Ir-Rh compound IrRh3 in Pm-3m by PET-OMat-S (machine-learned potential) -> formation energy -0.01 eV/atom
Ti-Co-Pd compound Ti2CoPd in P4/mmm by EAM (force field) -> volume 15.4 Å³/atom
Y-Fe-Ag-Au compound Y6Fe4AgAu in I4/mmm by DFT-PBEsol -> formation energy -0.06 eV/atom
VFePd4 in Cmmm, on the lattice of NbFePd4 by DFT-PBEsol (remark: doubtful) -> mean distance to the nearest neighbour 2.648 Å, mean distance from the V site to its 12 nearest neighbours 2.680 Å
Sr2Ag2PSb in P-6m2, +4.5% equibiaxial strain in (10-10), other strain components zero by HSE12s+SOC -> energy relative to the unstrained cell 32.74 meV/atom, mean in-plane stress, positive in tension 3.980 GPa
V-Ag-In compound VAg6In in P4/mmm by optB88-vdW (remark: not the ground state) -> magnetic moment 0.40 μB/atom
Cd2AlNS2 in Cmc21 by evGW0@PBEsol -> calculated band gap 2.55 eV
Al6NAs5 in R3 by DFT-HSE06 -> elastic constant C33 183.2 GPa, elastic constant C44 40.42 GPa, Poisson's ratio (Hill average) 0.263, Vickers hardness (empirical estimate) 7.429 GPa, longitudinal speed of sound in a polycrystal 6.340 km/s, transverse speed of sound in a polycrystal 3.597 km/s
Ir-Sn compound IrSn2 in I4/mcm by DFT-r2SCAN -> density of states within about 0.2 eV of the Fermi level 0.329 states/eV per atom
Mg2NiO4 (magnesium nickel oxide) in Cmmm by DFT-r2SCAN (remark: doubtful) -> hole mass (harmonic mean over directions) 2.674 m_e
Pt-Ag-Sn compound Pt4Ag3Sn in I4/mmm by DFT-PBEsol -> volume 16.1 Å³/atom
Hf2RuPdP2 (hafnium ruthenium palladium phosphide) in P-4m2 by DFT-r2SCAN -> hole mass (harmonic mean over directions) 0.609 m_e, shear modulus (Hill average) 53.66 GPa, Young's modulus (Hill average) 145.5 GPa, elastic constant C11 256.8 GPa, elastic constant C12 109.9 GPa
MAX-phase Nb2GaC by DFT-PBEsol -> formation energy -0.62 eV/atom
Ti2Fe2Rh2InAl in P-4m2 by DFT-HSE06 (remark: doubtful) -> calculated band gap 0.97 eV
W-Co compound W7Co6 in R-3m by DFT-r2SCAN -> volume 13.0 Å³/atom
Ba2Si3O8 in C2/m, on the lattice of Sr2Si3O8 by DFT-r2SCAN -> calculated smallest direct gap 4.831 eV